First-principles data

Compound, Symmetry, Case, Method, Remark, Hole effective mass mh* harmonically averaged over directions [m_e]
InBiSe3, "R3m, rhombohedral", -, GLLB-SC, -, 0.456
TaYO4, "P21, monoclinic", -, DFT-LDA, -, 1.808
Na3LiH8O4Cl4, C2/m, -, GGA-PBE, doubtful, 2.853
Pt2SnS2Se4, "C2, monoclinic", "2D slab, 1-layer", r²SCAN+D3(BJ), -, 1.007